Formula; System; Functional; Remark; s-like net spin within the atom's PAW radius [electrons]; α minus β p-electron population in the atom's PAW sphere [electrons]; d-orbital spin population in the atom's PAW sphere [electrons]
a-InGaZnO₄ obtained at a quenching rate of 3 K ps⁻¹; "Ga atom (neighbours O at 1.83, 1.87, 1.88 and 1.91 Å; nearest metal Zn at 2.98 Å; 4.57 Å from the defect) at an O vacancy (charge +1; the missing O was bonded to 2 Ga and 2 Zn; nearest metals Ga at 1.8 Å, Zn at 2.0 Å, Zn at 2.3 Å, Ga at 2.4 Å and Ga at 3.6 Å)"; HSE06 on r2SCAN geometries; "a learned potential made the glass; this form is never the stable one in HSE06"; 0.003; 0.003; 0.001